With PBEsol on r2SCAN geometries, we obtain for an extra Sn atom in amorphous W39Si23N38 (relaxed from the largest voids, mean over sites) (remark: the same calculation in r2SCAN missed its lab check; a learned potential made the glass; other atoms move most in some hops; the glass settled further at some sites; single hops understate the barrier to diffusion) a lowest single-hop migration barrier of 2.43 eV.
Calculations on Pd interstitial in a-Ni₅₅W₄₅ (relaxed from the largest voids, site-averaged) with RPBE on r2SCAN geometries (remark: the same calculation in r2SCAN missed its lab check; a learned potential made the glass; other atoms move most in some hops; single hops understate the barrier to diffusion) yield a lowest single-hop migration barrier of 2.11 eV.
With PBEsol on r2SCAN geometries, we obtain for an extra Ta atom in amorphous Ru46W28N26 (relaxed from the largest voids, mean over sites) (remark: the same calculation in r2SCAN missed its lab check; a learned potential made the glass; some hops end in hardly any well; the glass settled further at some sites; single hops understate the barrier to diffusion) a lowest single-hop migration barrier of 1.39 eV and a saddle-point solution energy of the lowest-barrier hop vs. bulk Ta of 0.51 eV.
Calculations on K interstitial in a-W₃₆Si₁₄N₅₀ (relaxed from the largest voids, site-averaged) with PBEsol on r2SCAN geometries (remark: the same calculation in r2SCAN missed its lab check; a learned potential made the glass; the glass settled further at some sites; other atoms move most in some hops; single hops understate the barrier to diffusion) yield a lowest single-hop migration barrier of 2.49 eV and a saddle-point solution energy of the lowest-barrier hop vs. bulk K of 2.42 eV.